With DD-PBE0 on HSE06 geometries, we obtain for the V<sub>N</sub>–C<sub>B</sub> pair in hexagonal BN (at the measured lattice, charge -1, spin 1/2, about C1 symmetry, nucleus: B with 2 N at 1.44 to 1.54 Å and 1 C at 1.71 Å, 1.71 Å from the atom with the most spin) (remark: this charge is never the stable one) an a<sub>iso</sub>(¹¹B) of -25.4 MHz, a ¹¹B anisotropic hyperfine constant b (A∥ = a + 2b) of 2.06 MHz, a ¹¹B nuclear quadrupole coupling eQV_zz/h of 3.44 MHz and a Voronoi spin population of the atom of 0.041 electrons.

Calculations on a Cl atom (bonded to Ta, and to Al of the surface; Cl-Ta 2.72 Å, Cl-surface Al 2.31 Å) of intact adsorbed TaCl5 on amorphous Al2O3 with 7.2 F per nm² (coverage 0.90 per nm²) with r2SCAN ΔSCF on r2SCAN+rVV10 geometries (remark: not checked against measurements; one small patch, and a learned potential made the glass; the surface is metastable, as it has a lower form; a bond of the surface opens) yield a ΔBE Cl 2p3/2 vs. gaseous TaCl<sub>5</sub> reference averaged over 5 Cl atoms bonded to Ta of -0.62 eV, an initial-state Cl 2p3/2 core-level shift vs. Cl bonded to Ta in gas-phase TaCl<sub>5</sub>, averaged over 5 such atoms of 0.08 eV and a screening-induced part of the Cl 2p3/2 core-level shift relative to the average of 5 Cl atoms bonded to Ta in free TaCl<sub>5</sub> molecules of -0.70 eV.

Calculations on the reaction O-H* + O-Zr(C5H5)(NMe2)2* → (O)2Zr(C5H5)(NMe2)* + HNMe2 (later ligand exchange; following O-H* + ZrCp(NMe2)3 → O-Zr(C5H5)(NMe2)2* + HNMe2; the grafted Zr is bonded to one O and one OH of the surface) on hydroxylated (0001) slab of hexagonal La<sub>2</sub>O<sub>3</sub> bearing 10.0 OH per square nanometer of surface (periodic surface cell, 1.20 nm²) with transition-state theory on r2SCAN+rVV10 (remark: this method missed its lab check on barriers; may be largely strain; other bonds change too; the products lie above the transition state) yield a log10[k(100 °C)/s⁻¹], starting from the first state of the path of 11.1, a log10[k(200 °C)/s⁻¹], starting from the first state of the path of 11.5, a log10[k(300 °C)/s⁻¹], starting from the first state of the path of 11.8 and a log10[k(400 °C)/s⁻¹], starting from the first state of the path of 11.9.

With rev-vdW-DF2, we obtain for a single Sb adatom on bare rutile TiO2(110) (adsorption only, no surface reaction) (remark: the same calculation in r2SCAN+rVV10 missed its lab check; depends on the slab's thickness) a single-atom adsorption strength relative to the gas-phase atom (higher = more strongly bound) of 1.58 eV.

With DFT-r2SCAN, we obtain for the H<sub>i</sub>–Zr<sub>Al</sub> pair in AlN (charge 0, atom: Zr with 1 H at 1.86 Å and 5 N at 2.05 to 2.92 Å, part of the defect) a ground-state Bader charge of Zr of 2.25 e.

Calculations on gaseous Mg(NHMe)(NEtMe) (name: (ethylmethylamido)(methylamido)magnesium) with ωB97M-V without VV10//ωB97X-D3(BJ) yield a magnitude of the dipole moment of 0.71 D.

With HISS, we obtain for O_i near the m-HfO<sub>2</sub>(001)/a-SiO<sub>2</sub> interface (d = 5.5 Å from interface 1 into a-SiO<sub>2</sub>, bonding: 1 O (q = +2), 2 Si (q = -2)) (remark: one site in one model; a metastable level in HSE06; includes a wider rearrangement of the stack; not converged with the cell's size; its depth differs with its charge; the same calculation in HSE06 missed its lab check) a CTL (-1/-2) relative to the m-HfO<sub>2</sub> VBM of 1.21 eV.

With TASK on r2SCAN geometries, we obtain for Cu-doped ZnSe (F-43m, 6.9×10²⁰ cm⁻³, 3.12% of Zn sites substituted) (periodically doped with neutral impurities, r2SCAN cell parameters from before doping, excluding SOC) (remark: not checked against measurements; its carriers are neither clearly free nor bound; the valence band edge is ill-defined) a calculated average minority-spin in-gap impurity band energy relative to the VBM of 0.17 eV, a calculated lower edge of the minority-spin impurity band in the gap relative to the VBM of 0.09 eV, a calculated energy above E<sub>v</sub> of the top of the minority-spin impurity band in the band gap of 0.28 eV, a degree of filling of the minority-spin dopant band in the forbidden gap of 53 %, a Cu character of the minority-spin in-gap impurity band of 43 % and a contribution of the atoms neighboring Cu to the minority-spin in-gap impurity band of 25 %.